α-quartz SiO₂(101̄0) (7.6 vicinal silanols nm⁻²), band of the antisymmetric Si-C stretch of CH3 bonded to Si (mixed with the rock of CH3 bonded to Si; one mode per cell) at the reacting site after the step O-H* + SiMe3(NMe2) → O-SiMe3* + HNMe2, 1.3 nm² cell / HSE06-D3(BJ) (remark: such values missed their lab check in r2SCAN+rVV10; the product may have lower forms; less sure, as it couples to atoms that were held) / harmonic frequency 699 cm⁻¹